First-principles data

Compound	Case	Theory	Remark	Result
F_O defect in a-In-Zn-O (In/Zn = 2/1)	averaged over sites	DD-PBE0 + transition-state theory with r2SCAN prefactors	a learned potential made the glass; not checked against measurements; a lower hop is often missed; one hop doesn't show how mobile it is	log10 of the F jump frequency per second via the lowest-barrier path, q = +1, at 100 °C -3.8; log10 of the F jump frequency per second via the lowest-barrier path, q = +1, at 250 °C 1.2; log10 of the F jump frequency per second via the lowest-barrier path, q = +1, at 400 °C 3.9
interstitial O in amorphous In-Ga oxide (In:Ga = 2:1)	mean over sites	HSE06 + transition-state theory with r2SCAN prefactors	a learned potential made the glass; not checked against measurements; it may sooner change its charge at most sites; a lower hop is often missed	log₁₀(k/s⁻¹) for lowest-barrier transfer of the O–O bond to a new O pair, q = 0, 100 °C -5.2; log₁₀(k/s⁻¹) for lowest-barrier transfer of the O–O bond to a new O pair, q = 0, 250 °C 0.1; log₁₀(k/s⁻¹) for lowest-barrier transfer of the O–O bond to a new O pair, q = 0, 400 °C 3.0
interstitial N$_{2}$ molecule in a-InGaZnO of composition In:Ga:Zn = 4:2:3	averaged over void-adjacent sites	r2SCAN + transition-state theory	a learned potential made the glass; not checked against measurements; a lower hop is often missed; one hop doesn't show how mobile it is	log10(Γ/s⁻¹) for N$_{2}$ site-to-site hopping via the lowest barrier, q = 0, T = 100 °C -13.3; log10(Γ/s⁻¹) for N$_{2}$ site-to-site hopping via the lowest barrier, q = 0, T = 250 °C -5.9; log10(Γ/s⁻¹) for N$_{2}$ site-to-site hopping via the lowest barrier, q = 0, T = 400 °C -1.8
H_i defect in amorphous In-Sc oxide, cation ratio In:Sc = 5:1	averaged over sites	DD-PBE0 + transition-state theory with r2SCAN prefactors	a learned potential made the glass; not checked against measurements	log10(k/s⁻¹) for the lowest-barrier proton transfer between O atoms at 100 °C, q = +1 5.5; log10(k/s⁻¹) for the lowest-barrier proton transfer between O atoms at 250 °C, q = +1 7.6; log10(k/s⁻¹) for the lowest-barrier proton transfer between O atoms at 400 °C, q = +1 8.8
O vacancy holding two H in amorphous Ga-Zn oxide (Ga:Zn = 1:5)	averaged over sites	HISS + transition-state theory with r2SCAN prefactors	a learned potential made the glass; not checked against measurements	order of magnitude (log10) of the per-second rate of the lowest-barrier H hop among the metals at 100 °C, charge state 0 1.8; order of magnitude (log10) of the per-second rate of the lowest-barrier H hop among the metals at 250 °C, charge state 0 5.1; order of magnitude (log10) of the per-second rate of the lowest-barrier H hop among the metals at 400 °C, charge state 0 7.0
interstitial Cl in amorphous In-Ga-Zn oxide (In:Ga:Zn = 4:1:1)	mean over sites	HISS + transition-state theory with r2SCAN prefactors	a learned potential made the glass; not checked against measurements; a lower hop is often missed; one hop doesn't show how mobile it is	log10 of the Cl jump frequency per second via the lowest-barrier path, q = -1, at 100 °C -9.8; log10 of the Cl jump frequency per second via the lowest-barrier path, q = -1, at 250 °C -3.1; log10 of the Cl jump frequency per second via the lowest-barrier path, q = -1, at 400 °C 0.5
oxygen vacancy in amorphous In–Si–Zn–O (In:Si:Zn = 3:1:2)	averaged over sites	HSE06 + transition-state theory with r2SCAN prefactors	a learned potential made the glass; not checked against measurements	common logarithm of the vacancy jump frequency in s⁻¹ over the lowest barrier, charge state +2, at 100 °C 3.3; common logarithm of the vacancy jump frequency in s⁻¹ over the lowest barrier, charge state +2, at 250 °C 6.2; common logarithm of the vacancy jump frequency in s⁻¹ over the lowest barrier, charge state +2, at 400 °C 7.7
O vacancy occupied by two H in amorphous InGaZnO$_{4}$	averaged over sites	HSE06 (relaxed in HSE06) + transition-state theory with r2SCAN prefactors	a learned potential made the glass; not checked against measurements	log₁₀(k/s⁻¹), 2 M–H → M–H + hydroxyl via the lowest barrier, charge state 0, 100 °C -2.7; log₁₀(k/s⁻¹), 2 M–H → M–H + hydroxyl via the lowest barrier, charge state 0, 250 °C 1.9
Cl interstitial in amorphous In-Ga-Zn-O (In:Ga:Zn = 3:1:1)	averaged over sites	HISS + transition-state theory with r2SCAN prefactors	a learned potential made the glass; not checked against measurements; a lower hop is often missed; one hop doesn't show how mobile it is	log10 of the Cl jump frequency per second via the lowest-barrier path, q = -1, at 100 °C -0.6; log10 of the Cl jump frequency per second via the lowest-barrier path, q = -1, at 250 °C 3.2; log10 of the Cl jump frequency per second via the lowest-barrier path, q = -1, at 400 °C 5.3
interstitial N$_{2}$ in amorphous In-Ga-O (In:Ga = 1:2)	averaged over void-adjacent sites	HSE06 + transition-state theory with r2SCAN prefactors	a learned potential made the glass; not checked against measurements; a lower hop is often missed; one hop doesn't show how mobile it is	log10(Γ/s⁻¹) for N$_{2}$ site-to-site hopping via the lowest barrier, q = 0, T = 100 °C -10.3; log10(Γ/s⁻¹) for N$_{2}$ site-to-site hopping via the lowest barrier, q = 0, T = 250 °C -3.7; log10(Γ/s⁻¹) for N$_{2}$ site-to-site hopping via the lowest barrier, q = 0, T = 400 °C 0.0
O interstitial in amorphous In-Ga-Zn-O (In:Ga:Zn = 1:1:4)	averaged over sites	HSE06 (relaxed in HSE06) + transition-state theory with r2SCAN prefactors	a learned potential made the glass; not checked against measurements; it may sooner change its charge at some sites; a lower hop is often missed	log10 of the lowest-barrier jump rate of the surplus oxide ion, s⁻¹, charge state -2, T = 100 °C 2.9; log10 of the lowest-barrier jump rate of the surplus oxide ion, s⁻¹, charge state -2, T = 250 °C 5.7; log10 of the lowest-barrier jump rate of the surplus oxide ion, s⁻¹, charge state -2, T = 400 °C 7.3
F_i defect in amorphous In-Zn oxide, cation ratio In:Zn = 1:3	averaged over sites	r2SCAN + transition-state theory	a learned potential made the glass; not checked against measurements; a lower hop is often missed; one hop doesn't show how mobile it is	log10 of the F jump frequency per second via the lowest-barrier path, q = -1, at 100 °C 1.7; log10 of the F jump frequency per second via the lowest-barrier path, q = -1, at 250 °C 4.9; log10 of the F jump frequency per second via the lowest-barrier path, q = -1, at 400 °C 6.7
interstitial H in amorphous In-Mg oxide (In:Mg = 5:1)	mean over sites	HISS + transition-state theory with r2SCAN prefactors	a learned potential made the glass; not checked against measurements; in r2SCAN it would probably ionise first at some sites; leaves out hops that are too fast for the theory, which lowers the mean	order of magnitude (log10) of the per-second rate of the lowest-barrier H hop among the metals at 100 °C, charge state -1 2.4; order of magnitude (log10) of the per-second rate of the lowest-barrier H hop among the metals at 250 °C, charge state -1 5.2; order of magnitude (log10) of the per-second rate of the lowest-barrier H hop among the metals at 400 °C, charge state -1 6.9
oxygen vacancy in amorphous In–Ga–Zn–O (In:Ga:Zn = 2:1:3)	averaged over sites	HSE06 (relaxed in HSE06) + transition-state theory with r2SCAN prefactors	a learned potential made the glass; not checked against measurements	common logarithm of the vacancy jump frequency in s⁻¹ over the lowest barrier, charge state +2, at 100 °C 4.5; common logarithm of the vacancy jump frequency in s⁻¹ over the lowest barrier, charge state +2, at 250 °C 6.9
H interstitial in amorphous In-Al-Zn-O (In:Al:Zn = 3:1:2)	averaged over sites	HSE06 (relaxed in HSE06) + transition-state theory with r2SCAN prefactors	a learned potential made the glass; not checked against measurements; in r2SCAN it would probably ionise first at some sites	order of magnitude (log10) of the per-second rate of the lowest-barrier H hop among the metals at 100 °C, charge state -1 2.9; order of magnitude (log10) of the per-second rate of the lowest-barrier H hop among the metals at 250 °C, charge state -1 5.7; order of magnitude (log10) of the per-second rate of the lowest-barrier H hop among the metals at 400 °C, charge state -1 7.3
O vacancy holding two H in amorphous Ga-Zn oxide (Ga:Zn = 5:1)	averaged over sites	HSE06 (relaxed in HSE06) + transition-state theory with r2SCAN prefactors	a learned potential made the glass; not checked against measurements	log₁₀(k/s⁻¹), 2 M–H → H$_{2}$ via the lowest barrier, charge state 0, 100 °C -5.0; log₁₀(k/s⁻¹), 2 M–H → H$_{2}$ via the lowest barrier, charge state 0, 250 °C 0.2; log₁₀(k/s⁻¹), 2 M–H → H$_{2}$ via the lowest barrier, charge state 0, 400 °C 3.1